PET-OMat-S (machine-learned potential) run on thortveitite-type Sc2Si2O7, As-for-Si substitution, 1 of 8 replaced finished: substitution energy = 6.1 eV
r2SCAN run on Sc5BiSb3Te (Cmcm, orthorhombic) finished: mean distance from Sb to its 6 nearest neighbours = 2.951 Å
LDA run on Pb2Ca2SbBiS (I4mm, tetragonal) finished: volume = 30 Å³ per atom
PBEsol run on La2Ni3AuAs4 (P-4m2), neutral As vacancy (site 3 of 3), 40-atom cell finished: density of states within about 0.4 eV of the Fermi level = 0.470 states/eV per atom
r2SCAN run on TaNb5P6 (C2, monoclinic), neutral H at an interstitial site, 36-site supercell, all Δμ = 0 relative to the elemental phases finished: defect formation energy = -0.2 eV
r2SCAN run on Fe2CoAl (F-43m, cubic) (remark: doubtful) finished: volume = 12 Å³ per atom
r2SCAN run on ordered Sc0.75Ga0.25N (C2/m, monoclinic) finished: lattice constant a = 10.35 Å, lattice constant b = 3.135 Å, lattice constant c = 5.457 Å
LDA run on Ga2Si2O7(010) slab (P21/c, monoclinic), d_slab = 4.7 Å finished: ionization potential = 7.5 eV
HSE06 run on AlSnS2(11-20) slab (R-3m, rhombohedral), d_slab = 3.5 Å finished: density of states within about 0.2 eV of the Fermi level = 0.127 states/eV per atom
r2SCAN+SOC run on Zn7Al (P-6m2, hexagonal), In-for-Zn substitution (site 3 of 3), 1 of 21 replaced finished: density of states within about 0.4 eV of the Fermi level = 0.243 states/eV per atom
HISS run on MgAs2, (001)-oriented slab, approximately 8 Å thick, with Sb on the outermost As sites finished: theoretical smallest direct gap = 1.872 eV
r2SCAN+D3(BJ) run on ThNAt (P4/nmm, tetragonal) finished: volume = 28 Å³ per atom